Simulation summary

* MnNi9Ge2 (P4/mmm): r2SCAN+SOC spin-only magnetisation 0.60 T
* C16H18OS (P-1): r2SCAN+rVV10 2p orbital population per C atom (occupied states) 2.9, centre of gravity of the occupied C 2p states with respect to the top of the valence band -4.41 eV, 1s orbital population per H atom (occupied states) 0.7, centre of gravity of the occupied H 1s states with respect to the top of the valence band -5.30 eV, 2p orbital population per O atom (occupied states) 4.6, centre of gravity of the occupied O 2p states with respect to the top of the valence band -3.76 eV
* Fe(H3PO4)2(H2PO4)2 (P-1, #2): HSE06 hybrid DFT largest sphere-integrated Fe moment magnitude 3.49 Bohr magnetons
* AuSb3 (Cmmm, #65): r2SCAN+rVV10 ε_2 at 3 eV excluding the intraband (Drude) term 4.6, ε_2 at 5 eV excluding the intraband (Drude) term 2.6
* arsenolite (As4O6): HSE06 hybrid DFT theoretical E_g^dir 5.47 eV, theoretical band gap with SOC 5.39 eV; vs experimental value: band gap = 4.0 eV (senarmontite type)
* Nb3Mn3C (I41md): r2SCAN meta-GGA magnetization M 0.32 Bohr magnetons per atom
* CoRuIr6 (P4/mmm, #123), Mössbauer hyperfine parameters of 99Ru: r2SCAN meta-GGA Ru Mössbauer isomer shift with respect to ruthenium metal -0.17 mm/s, Ru quadrupole interaction eQV_zz 0.03 mm/s
* NaCuPuS3 (Cmcm, #63): r2SCAN meta-GGA effective DOS N_v (T = 300 K) 8.5e+19 cm^-3, ΔE to next VB (same spin) 0.18 eV, energy distance to the opposite-spin VBM 0.48 eV
* Ti2Mo (C2/m, #12): r2SCAN meta-GGA stiffness matrix element C44 39.5 GPa, stiffness matrix element C55 56.3 GPa, stiffness matrix element C66 71.5 GPa, stiffness matrix element C15 8.4 GPa, stiffness matrix element C25 -13.5 GPa, stiffness matrix element C35 -5.3 GPa
* Sc2AgZn (Fm-3m, #225): r2SCAN meta-GGA unscreened plasma frequency 5.09 eV, r.m.s. Fermi speed 5.32 ×10⁵ m/s, figure of merit ρ_0λ 10.5 ×10⁻¹⁶ Ω m²
* Ca3MgTe4 (Cmmm, #65): r2SCAN+rVV10 5s orbital population per Te atom (occupied states) 1.8, centre of gravity of the occupied Te 5s states with respect to the top of the valence band -10.22 eV, 5p orbital population per Te atom (occupied states) 5.4, centre of gravity of the occupied Te 5p states with respect to the top of the valence band -1.77 eV
* SrPd3Sn2 (P6/mmm): r2SCAN meta-GGA ε_2 at 3 eV excluding the intraband (Drude) term 7.3, ε_2 at 5 eV excluding the intraband (Drude) term 6.2
* AgBSe2 (C2/c, #15): HSE06 hybrid DFT theoretical E_g^dir 2.16 eV, theoretical band gap with SOC 1.72 eV
* C11H10BrF3N2O3S (P-1, #2): r2SCAN+rVV10 V_zz at the S nucleus 3.27 ×10²¹ V/m², η_Q(S) 0.05, absolute value of the nuclear quadrupole coupling constant of sulfur 5.50 MHz, highest S NQR frequency 2.75 MHz, V_zz at the Br nucleus 125 ×10²¹ V/m², η_Q(Br) 0.04
* Zr6PdP2 (P-62m, #189): r2SCAN meta-GGA mean Bader basin volume V_Bader of Zr 17.0 Å^3, mean Bader basin volume V_Bader of Pd 24.1 Å^3, mean Bader basin volume V_Bader of P 23.9 Å^3
* TlCrMo2O8 (Pnma, #62): r2SCAN+U theoretical E_g^dir 2.98 eV, theoretical band gap with SOC 2.97 eV
* Nb2C (Pbcn, #60): r2SCAN meta-GGA ε_2 at 3 eV excluding the intraband (Drude) term 16, ε_2 at 5 eV excluding the intraband (Drude) term 12
* Hf4GePN2 (P-6m2, #187): r2SCAN meta-GGA ε_2 at 3 eV excluding the intraband (Drude) term 17, ε_2 at 5 eV excluding the intraband (Drude) term 7.1
* Ag2PtBr6 (R-3): r2SCAN+rVV10 V_zz at the Ag nucleus 4.11 ×10²¹ V/m², η_Q(Ag) 0.00, V_zz at the Br nucleus 50.1 ×10²¹ V/m², η_Q(Br) 0.24, absolute value of the nuclear quadrupole coupling constant of bromine 374 MHz, highest Br NQR frequency 189 MHz
* IrB (P-6m2, #187): r2SCAN meta-GGA Fermi-level density of states g(E_F) in the presence of SOC 0.41 per eV per atom, cohesion energy calculated with SO coupling 6.48 eV atom⁻¹
* C14H13BrN2O2S (P-1, #2): r2SCAN+rVV10 E(VB) − E(VB−1) 0.21 eV
* Ag2CuPO4 (P1, #1): r2SCAN meta-GGA rigidity modulus 21.7 GPa, tensile modulus 59.7 GPa, ν 0.37, crystal density 6.10 g/cc, inverse volume compressibility 74.2 GPa, universal elastic anisotropy index 1.8
* Y3Ag2In4 (C2/m, #12): r2SCAN meta-GGA volume dependence of the magnetic moment, ∂ln m/∂ln V -1.64, inverse volume compressibility 67.3 GPa
* FeRh6Ga (C2/m): r2SCAN meta-GGA mean atomic volume 13.6 Å³/atom